Calculated properties

Q: What does rev-vdW-DF2 give for the dissociation of Al(N(CH₃)₂)(CH₃)* into Al(CH₃)* and N(CH₃)₂* on Al-terminated Al₃Ta(110)?
A: The length of the breaking Al-N bond in the transition state is 3.01 Å, the modulus of the imaginary harmonic frequency of the transition structure on a rigid slab is 154 cm^-1, the net adsorbate charge at the transition state from Bader analysis is -0.57 e and the zero-point energy correction to the forward activation energy is -0.04 eV.

Task: estimate the rev-vdW-DF2 result for the reaction Al(iPr-amd)Cl* → AlCl* + iPr-amd* on Al-terminated θ-CuAl2(001) (iPr-amd: N,N'-diisopropylacetamidinate).
Answer: length of the breaking Al-N bond in the transition state 2.65 Å, modulus of the imaginary harmonic frequency of the transition structure on a rigid slab 86 cm^-1, net adsorbate charge at the transition state from Bader analysis -1.15 e and zero-point energy correction to the forward activation energy 0.02 eV

Q: What does rev-vdW-DF2 give for the dissociation of adsorbed Al(N(CH₃)₂)F₂ into adsorbed AlF₂ and adsorbed N(CH₃)₂ on Al/Rh-terminated RhAl(110)?
A: The length of the breaking Al-N bond in the transition state is 2.86 Å, the modulus of the imaginary harmonic frequency of the transition structure on a rigid slab is 173 cm^-1, the net adsorbate charge at the transition state from Bader analysis is -0.32 e and the zero-point energy correction to the forward activation energy is -0.05 eV.